Simulation summary

Crystal; Symmetry; System; Method; Remark; Result; measured
rhombohedral sodium yttrium fluoride (NaYF₄); R-3m, rhombohedral; -; revTPSS; -; average electron effective mass 0.56 m₀; -
MoSe₂Te₂Zr; -; sheet; GGA-PBE; -; total magnetic moment per atom 0.05 Bohr magnetons per atom; -
trigonal hafnium zirconium tantalum nitride Hf₂Zr₃TaN₆; P3m1, trigonal; -3% biaxial strain in the (0001) plane; GGA-PBE; -; volume per atom 11.2 Å^3/atom; -
CuFeSe2; P3m1; -; GGA-PBE; -; "a-axis length 3.906 Å; c 6.525 Å; density 5.343 g cm⁻³; average nearest-neighbor distance ⟨dNN⟩ 2.380 Å"; CuFeSe2 (eskebornite, Pm-3m): density = 5.44 g/cm³ (calculated from X-ray cell)
tetragonal lead titanium tin oxide Pb₂TiSnO₆; P4/mmm, tetragonal; -; SevenNet-l3i5+D3(BJ) (machine-learned potential); without LO-TO splitting; highest-frequency Γ mode without LO–TO splitting 733 cm-1; -
rhombohedral copper indium fluoride CuInF₄; R-3m, rhombohedral; -; SevenNet-0 (machine-learned potential); -; "single-crystal elastic constant C11 127.2 GPa; single-crystal elastic constant C12 85.63 GPa; single-crystal elastic constant C13 71.37 GPa; single-crystal elastic constant C33 103.9 GPa; single-crystal elastic constant C44 -20.34 GPa"; -
monoclinic S₇SeW₄; Cm, monoclinic; -2% biaxial strain in the (100) plane; GFN1-xTB (tight binding); doubtful: it relaxed to a cell whose proportions differ from the given one's by over 8%; "directionally averaged hole effective mass (harmonic mean) 0.788 m₀; E(ε) − E(0) 10.62 meV/atom; mean in-plane normal stress in the tension-positive convention -5.074 GPa"; -
rhombohedral aluminum arsenide Al₆As; R-3m, rhombohedral; -; GGA-PBE; -; volume per atom 25.3 Å^3/atom; -